Calculations on TaGa3Ba3Si2O14 (space group P321) (temperature: 300) with DFT-HSE06 yield a lattice thermal conductivity (LTC) along the highest-LTC direction, HSE06-BTE, 300 K of 3.53 W m-1 K-1, an average isotopically pure lattice thermal conductivity at room temperature (BTE, HSE06) of 2.76 W m-1 K-1, a four-phonon scattering fraction for heat-carrying phonons at room temperature (BTE, HSE06) of 7.9 %, a phonon mean free path at 50% cumulative lattice thermal conductivity at room temperature (BTE, HSE06) of 41.6 nm, an aa component of the lattice thermal conductivity tensor at room temperature (phonon Boltzmann equation, DFT-HSE06) of 2.36 W m-1 K-1 and a κ_ph,b (300 K, HSE06 BTE) of 2.36 W m-1 K-1.
Calculations on ZnIn2SnP4 (space group I-4) with DFT-r2SCAN yield a clamped-ion permittivity ε_∞ computed with the r2SCAN functional of 10.11.
With Boltzmann transport with scattering in proportion to the density of states (r2SCAN's bands fitted to HSE06's, with spin-orbit coupling), we obtain for stannite Cu2HgGeTe4 (space group I-42m) (temperature: 900, bands: hse06) an undoped Seebeck coefficient at 900 K (scattering rate proportional to the DOS) of -169 μV K⁻¹.
With derived from AMSET without the carriers' screening of phonons (r2SCAN's bands fitted to HSE06's, with spin-orbit coupling), and from the phonons' Boltzmann equation (r2SCAN), we obtain for SnK (space group I41/acd) a peak p-type ZT at 600 K with the lattice thermal conductivity scaled from 300 K of 0.481.
With DFT-r2SCAN, we obtain for SnAg2TeS2 (space group Imm2) a formation enthalpy of -0.26 eV per atom.
With r2SCAN+U, we obtain for VMn2O5 (space group C2/c) a modulus of rigidity (G) of 55 GPa and a Young's modulus of 142 GPa.
With r2SCAN+rVV10, we obtain for In2SbAs (space group P-4m2) a bulk elastic modulus of 52 GPa.
Calculations on PrCu2Sn2 (space group P4/nmm) (wavelength: 500, thickness: 10) with r2SCAN, for the best-conducting or the mean polarisation (remark: above a zero of ε1 at 1.56 eV that is too damped to count) yield a lowest plasmon energy ħω_p (highest-conductivity or averaged polarization) of 13.30 eV.
With DFT-HSE06, we obtain for defect chalcopyrite Ga2CoS4 (temperature: 300) (remark: without scattering by spins) a lattice thermal conductivity (LTC) along the highest-LTC direction, HSE06-BTE, 300 K of 21.24 W m-1 K-1, an average isotopically pure lattice thermal conductivity at room temperature (BTE, HSE06) of 17.85 W m-1 K-1, an aa component of the lattice thermal conductivity tensor at room temperature (phonon Boltzmann equation, DFT-HSE06) of 15.71 W m-1 K-1, a κ_ph,b (300 K, HSE06 BTE) of 15.71 W m-1 K-1 and a lattice thermal conductivity along the c axis at room temperature (BTE, HSE06) of 21.24 W m-1 K-1.
Calculations on Zn4CsP3 (space group P4/mmm) with r2SCAN+rVV10 yield a mass per unit volume of 4.82 g/cc, a ΔE vs. competing phases of -50 meV/atom and an E_coh of 2.68 eV per atom.
With DFT-r2SCAN, we obtain for CaCd2As2 (space group P-3m1) a formation enthalpy of -0.75 eV per atom.
Calculations on In2Bi2Te5 (space group P-3m1) with r2SCAN, from the optical spectrum yield a conduction-electron plasma energy of 3.14 eV.